Within DFT (PBEsol), In₂AuNiPd(112̄0) surface [P3m1] (6.6-Å-thick slab) is found to have a work function of 4.55 eV.
Within hybrid DFT (HSE06), Sc_In⁰ (site 1 of 2) in AlIn₂ScN₄ [P2/m] (32-atom cell, chemical potentials of the pure elements) (remark: doubtful: it includes the strain energy of another functional's geometry) is found to have a formation energy of -4.75 eV.
La3PdGe3 [Imm2] was studied in hybrid DFT (HSE06), where its density of states within about 0.4 eV of the Fermi level equals 0.562 states/eV per atom.
Within DFT (r2SCAN), V_Cs⁰ in TiTlCs₂Cl₆ [R3̄] (30-site supercell) is found to have a net spin moment of the cell of 2 μB.
Cd₃ZnMn₃Sc₂ [Cm] was studied in DFT (r2SCAN), where its mean distance from Zn to its 13 nearest neighbours equals 2.951 Å and its mean distance from Cd to its 13 nearest neighbours equals 2.977 Å.
V_O⁰ (site 2 of 3) in ReCoSr₂O₆ [P2₁/c] (40-site supercell) was studied in r2SCAN+rVV10 (remark: not the ground state; doubtful), where its net spin moment of the cell equals 8 μB and its largest spin moment on one atom equals 2.541 μB.
A sheet of PbI2 [P3m1] (1 layer) was studied in rVV10, where its formation energy equals -0.90 eV/atom.
Within optB88-vdW, a neutral Nb vacancy in NbCoNiAl [F-43m] (32-atom cell, from the pure elements) (remark: doubtful: it includes the strain energy of another functional's geometry) is found to have a formation energy of 0.47 eV.